Simulation summary

Task: estimate the r2SCAN result for an O atom (bonded to 1 In and 3 Zn; 3.86 Å from the defect) at interstitial H (charge -1; as a hydroxyl; nearest metals Zn at 2.4 Å, In at 2.5 Å, Zn at 2.5 Å, Zn at 2.9 Å and Ga at 3.1 Å) in amorphous InGaZnO4 of low density (4.75 g/cm³) (remark: not checked against measurements; a learned potential made the glass; metals trap two of the electrons, and in HSE06 such forms are almost never as stable as charge +1; without the cell's charged background, about 0.2 eV higher per unit of positive charge; with the core hole its sign may differ).
Answer: O 1s BE shift (initial state only) vs. mean O BE of the defect-free film -0.34 eV and initial-state chemical shift of the O 1s XPS binding energy from the same atom's defect-free value 0.21 eV

Q: What does r2SCAN give for an O atom (bonded to 3 In and 1 Zn; 3.61 Å from the defect) at interstitial H (charge +1; as a hydroxyl; nearest metals Zn at 2.3 Å, In at 2.6 Å, In at 2.8 Å, In at 2.9 Å and Zn at 3.2 Å) in amorphous ternary oxide containing indium and zinc in a mole ratio of 1 to 2 (remark: not checked against measurements; a learned potential made the glass; without the cell's charged background, about 0.2 eV higher per unit of positive charge; with the core hole its sign may differ)?
A: The O 1s BE shift (initial state only) vs. mean O BE of the defect-free film is 0.41 eV and the initial-state chemical shift of the O 1s XPS binding energy from the same atom's defect-free value is 0.22 eV.

Q: What does r2SCAN give for an O atom (bonded to 1 In and 3 Zn; 3.35 Å from the defect) at an O vacancy (charge +2; the missing O was bonded to 3 In and 1 Zn; nearest metals Zn at 1.9 Å, In at 1.9 Å, In at 2.6 Å, In at 2.9 Å and In at 3.0 Å) in amorphous oxide with a metal composition of In:Ga:Zn = 3:1:2 (remark: not checked against measurements; a learned potential made the glass; without the cell's charged background, about 0.2 eV higher per unit of positive charge; with the core hole its sign may differ)?
A: The O 1s BE shift (initial state only) vs. mean O BE of the defect-free film is -0.22 eV and the initial-state chemical shift of the O 1s XPS binding energy from the same atom's defect-free value is -0.45 eV.

Q: What does r2SCAN give for an O atom (bonded to 3 In; 3.94 Å from the defect) at interstitial H (charge +1; as a hydroxyl; nearest metals Ga at 2.5 Å, Ga at 2.5 Å, Ga at 2.7 Å, Ga at 2.8 Å and Ga at 3.1 Å) in amorphous ternary oxide containing indium and gallium in a mole ratio of 1 to 5 (remark: not checked against measurements; a learned potential made the glass; without the cell's charged background, about 0.2 eV higher per unit of positive charge; with the core hole its sign may differ)?
A: The O 1s BE shift (initial state only) vs. mean O BE of the defect-free film is 0.10 eV and the initial-state chemical shift of the O 1s XPS binding energy from the same atom's defect-free value is 0.07 eV.

Task: estimate the r2SCAN result for an O atom (bonded to 1 In, 1 Ga and 2 Zn; 2.90 Å from the defect) (the higher in shift of 2 such) at an O vacancy (charge 0; the missing O was bonded to 1 In, 1 Ga and 1 Zn; nearest metals Ga at 1.5 Å, Zn at 1.6 Å, In at 2.2 Å, Zn at 3.3 Å and Zn at 3.4 Å) in amorphous oxide with a metal composition of In:Ga:Zn = 2:1:2 (remark: not checked against measurements; a learned potential made the glass; with the core hole its sign may differ).
Answer: O 1s BE shift (initial state only) vs. mean O BE of the defect-free film 0.37 eV and initial-state chemical shift of the O 1s XPS binding energy from the same atom's defect-free value -0.01 eV

Q: What does r2SCAN give for an O atom (bonded to 2 Ga and 2 Zn; 3.07 Å from the defect) at an O vacancy holding one H (charge -1; as H on metal; the missing O was bonded to 1 In, 2 Ga and 1 Zn; nearest metals Ga at 1.7 Å, Ga at 1.7 Å, Zn at 1.9 Å, In at 2.6 Å and Ga at 3.2 Å) in amorphous In-Ga-Zn oxide (In:Ga:Zn = 1:3:6) (remark: not checked against measurements; a learned potential made the glass; metals trap two of the electrons, and in HSE06 such forms are almost never as stable as charge +1; without the cell's charged background, about 0.2 eV higher per unit of positive charge; with the core hole its sign may differ)?
A: The O 1s BE shift (initial state only) vs. mean O BE of the defect-free film is 0.20 eV and the initial-state chemical shift of the O 1s XPS binding energy from the same atom's defect-free value is -0.11 eV.

Q: What does r2SCAN give for an O atom (bonded to 1 In and 2 Ga; 2.58 Å from the defect) at an O vacancy (charge 0; the missing O was bonded to 1 In and 2 Ga; nearest metals In at 1.1 Å, Ga at 1.5 Å, Ga at 3.2 Å, Ga at 3.3 Å and Ga at 3.4 Å) in amorphous oxide with a metal composition of In:Ga:Zn = 1:4:1 (remark: not checked against measurements; a learned potential made the glass; includes a lasting rearrangement of the glass; with the core hole its sign may differ)?
A: The O 1s BE shift (initial state only) vs. mean O BE of the defect-free film is -0.07 eV and the initial-state chemical shift of the O 1s XPS binding energy from the same atom's defect-free value is -0.32 eV.

Q: What does r2SCAN give for an O atom (bonded to 1 In and 2 Ga; 2.79 Å from the defect) at an O vacancy (charge +2; the missing O was bonded to 1 In, 1 Ga and 2 Zn; nearest metals Zn at 1.9 Å, Ga at 2.0 Å, In at 2.0 Å, Zn at 2.7 Å and Zn at 3.7 Å) in amorphous oxide with a metal composition of In:Ga:Zn = 2:1:1 (remark: not checked against measurements; a learned potential made the glass; includes a lasting rearrangement of the glass; without the cell's charged background, about 0.2 eV higher per unit of positive charge; with the core hole its sign may differ)?
A: The O 1s BE shift (initial state only) vs. mean O BE of the defect-free film is 0.11 eV and the initial-state chemical shift of the O 1s XPS binding energy from the same atom's defect-free value is 0.06 eV.

Task: estimate the r2SCAN result for an O atom (bonded to 3 Ga; 3.72 Å from the defect) at an O vacancy holding one H (charge -1; as H on metal; the missing O was bonded to 3 Ga; nearest metals Ga at 1.7 Å, Ga at 1.9 Å, Ga at 2.2 Å, Ga at 2.7 Å and Ga at 3.2 Å) in amorphous Ga2O3 (a-Ga2O3) (remark: not checked against measurements; a learned potential made the glass; metals trap two of the electrons, and in HSE06 such forms are almost never as stable as charge +1; without the cell's charged background, about 0.2 eV higher per unit of positive charge; with the core hole its sign may differ).
Answer: O 1s BE shift (initial state only) vs. mean O BE of the defect-free film 0.07 eV and initial-state chemical shift of the O 1s XPS binding energy from the same atom's defect-free value -0.09 eV

Task: estimate the r2SCAN result for an O atom (bonded to 3 In and 1 Zn; 3.28 Å from the defect) at interstitial H (charge +1; as a hydroxyl; nearest metals In at 2.6 Å, Zn at 2.6 Å, In at 2.7 Å, In at 2.8 Å and Ga at 3.2 Å) in amorphous oxide with a metal composition of In:Ga:Zn = 4:1:1 (remark: not checked against measurements; a learned potential made the glass; without the cell's charged background, about 0.2 eV higher per unit of positive charge; with the core hole its sign may differ).
Answer: O 1s BE shift (initial state only) vs. mean O BE of the defect-free film 0.24 eV and initial-state chemical shift of the O 1s XPS binding energy from the same atom's defect-free value 0.18 eV

Task: estimate the r2SCAN result for an O atom (bonded to 4 In; 2.89 Å from the defect) at an O vacancy holding one H (charge +1; as H on metal; the missing O was bonded to 1 In and 3 Zn; nearest metals Zn at 1.7 Å, In at 2.2 Å, Zn at 2.4 Å, Zn at 2.5 Å and In at 3.3 Å) in amorphous In-Zn oxide (In:Zn = 1:1) (remark: not checked against measurements; a learned potential made the glass; without the cell's charged background, about 0.2 eV higher per unit of positive charge; with the core hole its sign may differ).
Answer: O 1s BE shift (initial state only) vs. mean O BE of the defect-free film -0.17 eV and initial-state chemical shift of the O 1s XPS binding energy from the same atom's defect-free value -0.01 eV

Q: What does r2SCAN give for an O atom (bonded to 2 In, 1 Ga and 1 Zn; 2.99 Å from the defect) at interstitial H (charge -1; as H on metal; nearest metals Zn at 1.7 Å, Zn at 1.7 Å, Ga at 2.8 Å, Zn at 3.0 Å and In at 3.1 Å) in amorphous In-Ga-Zn oxide (In:Ga:Zn = 5:1:6) (remark: not checked against measurements; a learned potential made the glass; usually not the lowest form at this charge; without the cell's charged background, about 0.2 eV higher per unit of positive charge; with the core hole its sign may differ)?
A: The O 1s BE shift (initial state only) vs. mean O BE of the defect-free film is 0.21 eV and the initial-state chemical shift of the O 1s XPS binding energy from the same atom's defect-free value is 0.07 eV.

Q: What does r2SCAN give for an O atom (bonded to 2 In and 2 Zn; 2.77 Å from the defect) at an O vacancy (charge 0; the missing O was bonded to 1 In, 1 Ga and 1 Zn; nearest metals Ga at 1.4 Å, In at 1.8 Å, Zn at 2.5 Å, In at 3.5 Å and In at 3.5 Å) in amorphous In-Ga-Zn oxide (In:Ga:Zn = 1:1:4) (remark: not checked against measurements; a learned potential made the glass; with the core hole its sign may differ)?
A: The O 1s BE shift (initial state only) vs. mean O BE of the defect-free film is 0.45 eV and the initial-state chemical shift of the O 1s XPS binding energy from the same atom's defect-free value is 0.08 eV.

Task: estimate the r2SCAN result for an O atom (bonded to 4 Zn; 3.21 Å from the defect) at an O vacancy (charge +2; the missing O was bonded to 4 Zn; nearest metals Zn at 2.4 Å, Zn at 2.5 Å, Zn at 2.5 Å, Zn at 2.7 Å and Zn at 3.6 Å) in amorphous Ga-Zn oxide (Ga:Zn = 1:5) (remark: not checked against measurements; a learned potential made the glass; without the cell's charged background, about 0.2 eV higher per unit of positive charge; with the core hole its sign may differ).
Answer: O 1s BE shift (initial state only) vs. mean O BE of the defect-free film 0.40 eV and initial-state chemical shift of the O 1s XPS binding energy from the same atom's defect-free value 0.43 eV

Q: What does r2SCAN give for an O atom (bonded to 3 Ga; 2.77 Å from the defect) at interstitial H (charge -1; as H on metal; nearest metals Ga at 1.5 Å, Ga at 2.1 Å, In at 2.8 Å, Ga at 2.8 Å and In at 2.9 Å) in amorphous ternary oxide containing indium and gallium in a mole ratio of 1 to 2 (remark: not checked against measurements; a learned potential made the glass; usually not the lowest form at this charge; without the cell's charged background, about 0.2 eV higher per unit of positive charge; with the core hole its sign may differ)?
A: The O 1s BE shift (initial state only) vs. mean O BE of the defect-free film is -0.11 eV and the initial-state chemical shift of the O 1s XPS binding energy from the same atom's defect-free value is -0.15 eV.

Q: What does r2SCAN give for an O atom (neighbours Ga at 1.88 Å (which has 5 O), Zn at 2.02 Å (5 O), In at 2.21 Å (6 O), In at 2.38 Å (4 O); 3.44 Å from the defect) at an O vacancy (charge 0; the missing O was bonded to 1 In, 1 Ga and 2 Zn; nearest metals Zn at 1.7 Å, In at 1.7 Å, Ga at 2.0 Å, Zn at 2.4 Å and Zn at 3.5 Å) in amorphous In-Ga-Zn oxide (In:Ga:Zn = 2:1:3) (remark: not checked against measurements; a learned potential made the glass; it may ionize in a larger cell; includes a lasting rearrangement of the glass; with the core hole its sign may differ)?
A: The O 1s BE shift (initial state only) vs. mean O BE of the defect-free film is -0.20 eV and the initial-state chemical shift of the O 1s XPS binding energy from the same atom's defect-free value is -0.68 eV.